First-principles data

When the (130) monoclinic Rb3GdMgHfO6 surface (space group #5) is calculated with r2SCAN, the E_surf is 0.66 J/m^2.

When the (001) surface of Ir2Zn2Al (space group I4/mmm) is calculated with r2SCAN, the E_surf is 1.03 J/m^2.

When the (10-1) surface plane of monoclinic AgBi2O2(PO4) (space group #4) is calculated with r2SCAN+rVV10, the E_surf is 0.61 J/m^2.

When the (210) cubic Ca3PI3 surface (space group #214) is calculated with r2SCAN, the E_surf is 0.38 J/m^2.

When the (110) orthorhombic Tm2BeO4 surface (space group #62) is calculated with r2SCAN, the E_surf is 1.27 J/m^2.

When the (302) orthorhombic BaSc2Te4 surface (space group #62) is calculated with r2SCAN, the E_surf is 0.54 J/m^2.

When the (010) triclinic CrWO6 surface (space group #2) (without spin polarization) is calculated with r2SCAN+U+rVV10, the E_surf is 0.39 J/m^2.

We ran r2SCAN on the (112) surface of Cu2GeTeSe2 (space group Imm2) and found that its E_surf is 0.40 J/m^2.

When the (21-31) rhombohedral Sc2WAl3 surface (space group #166) is calculated with r2SCAN, the E_surf is 1.81 J/m^2.

We ran r2SCAN+U on the (10-14) surface of La2FeAlO6 (space group R-3) and found that its E_surf is 1.25 J/m^2.

When the (010) monoclinic Li3CuGa2Al2Ge8N16 surface (space group #6) is calculated with r2SCAN, the E_surf is 2.39 J/m^2.

When the (100) monoclinic Mg2Cd5Zn2S9 surface (space group #5) is calculated with r2SCAN+rVV10, the E_surf is 0.66 J/m^2.